DFT results

| Formula | Symmetry | Case | Method | Remark | Result | measured |
|---|---|---|---|---|---|---|
| MoZrC₂ | No. 194 | - | HSE06 | - | N(E) within ~0.2 eV of EF 0.023 states/eV per atom | - |
| Ni₂TaMg | No. 123 | - | r2SCAN | - | ρ 9.062 g/cc; mean nearest-neighbour distance 2.618 Å; lattice parameter a 3.086 Å; unit cell dimension c 6.209 Å; average distance from the Ni site to its 14 nearest neighbors 2.859 Å | - |
| ordered Sc₀.₂₅In₀.₅Ga₀.₂₅N | No. 160 | - | PBEsol | - | heat of formation -0.5 eV atom⁻¹ | - |
| CuLa₂Mg₃ | No. 25 | - | HSE03 | - | mean atomic volume 27 Å3/atom | - |
| ordered MgS₀.₂Se₀.₆Te₀.₂ | No. 160 | - | LDA | - | orientationally averaged effective hole mass (harmonic average) 0.446 m₀ | - |
| SnInZn₂Pd₄ | No. 123 | - | PET-OMAD-S (machine-learned potential) | - | Voigt–Reuss–Hill shear modulus 30.12 GPa; VRH Young's modulus 84.28 GPa; elastic stiffness coefficient c11 201.6 GPa; elastic stiffness coefficient c12 84.11 GPa; elastic stiffness coefficient c13 132.4 GPa; elastic stiffness coefficient c33 153.2 GPa | - |
| La2SeO5 | Aem2 | at 2 GPa | HSE06 | - | calculated energy gap 4.8 eV | - |
| Ni₃Au | No. 221 | lattice fixed to that of AuCu₃ | SCAN | - | calculated energy gap 0.0 eV | - |
| Bi₂InTl₃Ba₄As₂ | No. 8 | - | PBEsol | - | heat of formation -0.7 eV atom⁻¹ | - |
| C₂BiSbO₆ | No. 160 | - | optPBE-vdW | - | highest phonon frequency at q = 0 for the cell used in the calculation 1423 cm⁻¹ | - |
| MoCu | Pmma | - | r2SCAN | - | N(E) within ~0.2 eV of EF 0.683 states/eV per atom; ⟨vF⟩ 3.952 10⁵ m/s | - |
| NbYSe₄ | No. 88 | - | r2SCAN | - | orientationally averaged effective hole mass (harmonic average) 0.837 m₀ | - |
| InS | No. 166 | -3% isotropic strain within the (0001) plane | rev-vdW-DF2 | - | total energy per atom referenced to zero strain 14.17 meV per atom; average in-plane normal stress (+ tensile, − compressive) -2.906 GPa | - |
| AuRaSeF | No. 129 | -0.5% isotropic strain within the (110) plane | PET-MAD-S 1.6 (machine-learned potential) | without LO-TO splitting | ω_max(Γ) 237 cm⁻¹ | - |
| Zr₂Mg₃Cs₂S₈ | No. 2 | - | MACE-MPA-0+D3(BJ) (machine-learned potential) | without LO-TO splitting | ω_max(Γ) 363 cm⁻¹ | - |
| Si | No. 206 | -1% isotropic strain within the (001) plane | PET-OMat-S (machine-learned potential) | - | total energy per atom referenced to zero strain 1.992 meV per atom; average in-plane normal stress (+ tensile, − compressive) -1.775 GPa | - |
| Al₂In₃N₂P₃ | No. 160 | uniaxial [11̄00] strain of +2.4% | optB86b-vdW | - | mean atomic volume 20 Å3/atom | - |
| TiC | P-6m2 | - | PBEsol | without LO-TO splitting | ω_max(Γ) 423 cm⁻¹ | - |
| Ni₅SbTe₂ | No. 139 | at p = 2 GPa | PBEsol+DMFT | - | calculated energy gap 0.0 eV | - |
| Al₂ZrSr₂BaO₉ | No. 164 | +0.5% isotropic strain within the (0001) plane | PET-OMat-S (machine-learned potential) | - | mean atomic volume 13 Å3/atom | - |
| W₂TaZrSi₂ | No. 42 | - | PBEsol | - | elastic Debye temperature θD 404.9 K | - |
| Ni₂PtIrSi₂ | No. 99 | - | PBEsol | - | mean atomic volume 12 Å3/atom | - |
| FeVO₃ | No. 146 | - | WC | - | N(E) within ~0.2 eV of EF 0.850 states/eV per atom; spin polarization near the Fermi level 12.60 %; largest local magnetic moment (spin contribution) 3.355 Bohr magnetons | - |
| Al₃PtTi₂ | No. 166 | - | LDA | - | N(E) within ~0.2 eV of EF 0.980 states/eV per atom | - |
| HfZnN₂ | No. 156 | - | LDA | - | calculated minimum direct energy gap 2.514 eV | - |
| GaRh₇ | No. 225 | - | HSE06 | - | minimum optical phonon frequency ω_min at the Γ point (imaginary modes negative) 120.4 cm⁻¹ | - |
| ordered Mg₀.₇₅Hg₀.₂₅S | No. 215 | +1% isotropic strain within the (110) plane | PBEsol | - | static εr 9 | - |
| ordered CdS₀.₈Te₀.₂ | No. 160 | - | MACE-MPA-0 (machine-learned potential) | - | Voigt–Reuss–Hill shear modulus 13.61 GPa; VRH Young's modulus 37.09 GPa; elastic stiffness coefficient c11 62.70 GPa; elastic stiffness coefficient c12 38.06 GPa; elastic stiffness coefficient c13 31.59 GPa; elastic stiffness coefficient c33 78.07 GPa | - |
| sphalerite ZnTe | - | +2.25% shear, axes [001] and [110] | PBEsol | doubtful | mean clamped-ion dielectric constant 9.082; direction-averaged n(0) 3.014 | unstrained ZnTe (cubic, F-43m): refractive index 2.99 (at 633 nm); unstrained ZnTe (zincblende, F-43m): electronic permittivity 7.3 |
| Pt₁₀RhIr | No. 12 | +3% isotropic strain within the (001) plane | PBEsol | - | mean atomic volume 15 Å3/atom | - |
| ordered Rb₀.₅Na₀.₅InSi | No. 99 | - | optB86b-vdW | - | N(E) within ~0.2 eV of EF 0.187 states/eV per atom | - |
| NiFeTi₄ | No. 123 | - | HSE12 | - | N(E) within ~0.2 eV of EF 0.488 states/eV per atom | - |